{"formula": "Ti₂Zn₃Se₃S₄", "sg": "P3̄, #147", "xc": "r²SCAN", "formation energy per atom [eV/atom]": -1.10}
{"formula": "Sc₅La₃O₁₂", "sg": "Ia3̄d, #230", "xc": "HSE", "formation energy per atom [eV/atom]": -3.62}
{"formula": "In2SbP", "sg": "I-42d", "xc": "r2SCAN+rVV10", "formation energy per atom [eV/atom]": -0.25}
{"formula": "PtGe₂Te₂I₂Br₂", "sg": "P3̄m1, #164", "xc": "rev-vdW-DF2", "formation energy per atom [eV/atom]": -0.41}
{"formula": "Al₂BiO₃F₃", "sg": "P31m, #157", "xc": "r2SCAN+D4", "formation energy per atom [eV/atom]": -3.06}
{"formula": "ScYCaO₄", "sg": "Pnma, #62", "xc": "r²SCAN", "formation energy per atom [eV/atom]": -3.67}
{"formula": "GaY₄Te₃", "sg": "Cmcm, #63", "xc": "r²SCAN", "formation energy per atom [eV/atom]": -1.36}
{"formula": "GdBe2Ge2", "sg": "I4/mmm", "xc": "r²SCAN", "formation energy per atom [eV/atom]": -0.35}